PBEsol on r2SCAN geometries run on sandwich of non-crystalline SiO₂ between TaN(001) slabs (oxygen content raised by 4.0 atoms per nm²), O on N's site (in the electrode's outer plane; nearest its centre are O at 0.0 Å, Ta at 2.2 Å and Ta at 2.3 Å) in a stack (remark: atoms' shifts narrowly missed their lab check; one small model of the interface) finished: initial-state Ta 4f binding-energy shift caused by the defect (one atom 2.2 Å from the defect's centre) = 0.14 eV, initial-state Ta 4f binding-energy shift caused by the defect (one atom 2.3 Å from the defect's centre, the lower in value of 2 sorts there) = -0.20 eV, initial-state Ta 4f binding-energy shift caused by the defect (one atom 2.3 Å from the defect's centre, the higher in value of 2 sorts there) = 0.09 eV, initial-state Ta 4f binding-energy shift caused by the defect (one atom 2.4 Å from the defect's centre) = -0.03 eV, initial-state Ta 4f binding-energy shift caused by the defect (one atom 2.6 Å from the defect's centre) = -0.24 eV, initial-state O 1s binding-energy shift caused by the defect (one atom 2.9 Å from the defect's centre) = 0.07 eV